Computed values

| Crystal | Symmetry | System | Theory | Remark | Result |
|---|---|---|---|---|---|
| the reaction SiH3Cl* → SiH2Cl* + H* on Si-terminated C49-TiSi2(021) (axes a < c < b) | - | - | RPBE//rev-vdW-DF2 | not checked against measurements | ΔEr (each adsorbed species calculated separately) -0.86 eV |
| alpha-quartz silicon dioxide | P3_221 | K in an interstitial position, net spin 1 μB at charge 0 and 0 μB at charge -1, in a metastable form at charge 0 | hybrid DFT (HSE06) | one charge is never the lowest (negative U) | transition level ε(0/-1) measured from the VBM 5.40 eV; transition level ε(0/-1) measured down from the CBM 2.42 eV |
| self-trapped holes (a peroxide at charge +2) in amorphous In-Ga oxide (In:Ga = 1:2) | - | on atoms within a few Å of an O site at the top of the valence band, originally bonded to Ga at 1.85 Å, Ga at 1.89 Å, Ga at 1.92 Å | DFT (r2SCAN) | a learned potential made the glass; not checked against measurements, and a related check on crystals missed; a single hole may be bound too weakly; one site in one model | effective U of the defect -0.49 eV |
| gaseous TeBr3⁺ | - | singlet, cation of: tellurium tribromide | ωB97X-D3(BJ) | - | zero-point energy EZP 0.074 eV |
| the gas-phase dissociative ionization e⁻ + Ga(OMe)2 → Ga(OMe) + OCH3⁺ (rearranged) + 2 e⁻ | - | - | ωB97M-V//ωB97X-D3(BJ) | not checked against measurements | thermochemical onset at 0 K 8.56 eV |
| anatase TiO2 supercell of 8 formula units with 2 Ti replaced by Al and 1 O vacancy | - | lowest arrangement found, (101) film at 0% biaxial strain, space group P-1 | HSE06 on r2SCAN+rVV10 geometries | not checked against measurements; the anatase cell is partly reconstructed; for one orientation of the dopants | theoretical electronic band gap 4.4 eV |
| the gas-phase dissociative electron attachment e⁻ + WHF3 → WHF2⁻ + F | - | - | B2GP-PLYP-D3(BJ)//ωB97X-D3(BJ) | not checked against measurements; a ground state's spin is unsure | thermochemical onset at 0 K 4.42 eV |
| the reaction CH2NH2* → CHNH2* + H* on Si-terminated ZrSi2(021) (axes c < a < b) | - | - | harmonic transition-state theory on optB88-vdW//rev-vdW-DF2 | the same calculation in rev-vdW-DF2 missed its lab check on barriers | log10 kf(200 °C) in s⁻¹ 0.7; log10 kf(300 °C) in s⁻¹ 2.8; log10 kf(400 °C) in s⁻¹ 4.3; log10 of the reverse reaction rate per site in s⁻¹ at unit coverages and 300 °C 4.3 |
| gaseous Mg(NH2)(OiPr) | - | name: amido(isopropoxo)magnesium | ωB97M-V without VV10//ωB97X-D3(BJ) | not checked against measurements | electronic contribution to the mean static polarizability 11.2 Å^3 |
| V_O + 2 H near the a-Al2O3/a-InGa3Zn2O8 interface | - | 2.6 Å into the amorphous InGa3Zn2O8 from interface 1 | TASK | one site in one model; a metastable level in HSE06; the glass itself may hold the carrier; the passivant doesn't stay bonded at the defect; includes a wider rearrangement of the stack; an unsure charge correction; its depth differs with its charge; the same calculation in HSE06 missed its lab check | Fermi level above the amorphous InGa3Zn2O8 VBM at which charge states +4 and +3 have equal formation energy 2.40 eV |
| diffusion of the Al vacancy along the Σ5 (310)[001] symmetric tilt grain boundary in L12 Al3Sc | - | - | DFT (r2SCAN) | not checked against measurements | defect segregation energy, E_seg, from the Al3Sc bulk to the boundary (negative for attraction) -1.12 eV |
| gaseous SbCl2Br⁻ | - | doublet, anion of: bromodichloroantimony | ωB97X-D3(BJ) | - | zero-point energy EZP 0.061 eV |
| OSG (SiCOH) with two methyl groups per three Si atoms (modeled as Si27C18O45H54) | - | reaction Si-CH3 + HBr → Si-Br + CH4 of one molecule with one Si-CH3 bond, mean over 3 typical bonds | PBE0-D3(BJ) on r2SCAN+rVV10 geometries | barely checked against measurements; the glass is a bond-switching model; probably about 0.2 eV too low, to judge by coupled cluster on molecules; at some sites a higher saddle may lie on the way | ETS (vs. free gas + empty glass) 1.51 eV; activation energy relative to the molecule's lowest-energy state next to the bond 1.91 eV |
| Si(111), with one H on each top Si atom | - | etch step (*Si)3Si• + PF5(g) → (*Si)3SiF + PF4(g) (the dangling bond taking F from PF5), 1.15 nm² cell | HSE06-D3(BJ)//r2SCAN+rVV10 | this method missed its lab check on barriers; semilocal DFT tends to lower or remove radicals' barriers | ΔE‡ relative to the adsorbed reactants 1.03 eV; barrier height relative to the separated reactants 0.78 eV; activation energy of the reverse reaction starting from the adsorbed products 1.20 eV; overall Ea (max. rise from any state to a later one, incl. desorption) 1.03 eV |
| bare TiN(100) surface | - | reaction MoCp2H2 → MoH2(C5H5)* + C5H5* (MoCp2H2 = bis(cyclopentadienyl)dihydridomolybdenum) at a full inhibitor layer of acetylacetone (enol) (bound by Hacac → C5H7O2* + ½ H2; 3.4 per nm²), 1.78 nm² cell | optB88-vdW//r2SCAN+rVV10 | not checked against measurements; a structure isn't fully relaxed; from a constrained structure, not a true saddle | TS energy relative to separated reactants 4.65 eV; transition-state energy relative to the adsorbed state 5.36 eV; inhibitor-induced shift in transition-state energy (inhibited minus uninhibited surface, each at its best site) 6.60 eV |
| aqueous Si–N hydrolysis of the Si(NHSiH3)2(OH)-NHSiH3 cluster model of SiN_x with water as the attacking species | - | 3 further explicit waters, in pure water, direct path with no adduct | DLPNO-CCSD(T)/CBS//B3LYP-D4 plus ωB97M-V/SMD solvation | this method missed its lab check | Gibbs free energy of the reactant complex relative to the separated reactants at 25 °C 20.3 kJ mol⁻¹; Gibbs free energy of the transition state (Si–O formation, Si–N cleavage, 3 H transfers) relative to the separated reactants at 25 °C 111.1 kJ mol⁻¹; relative free energy of the product complex (PC) at 25 °C, with the sum of the isolated reactants set to zero -12.5 kJ mol⁻¹ |